Computed values

We ran DFT (r2SCAN) on YNaRbCsCl$_{6}$ (space group F$\bar{4}$3m) (remark: doubtful: the cell and its end members may not have kept one structure) and found that its enthalpy of mixing ΔH$_{mix}$ from the Fm$\bar{3}$m end members Cs$_{2}$NaYCl$_{6}$ and Rb$_{2}$NaYCl$_{6}$ is 0.582 meV per atom.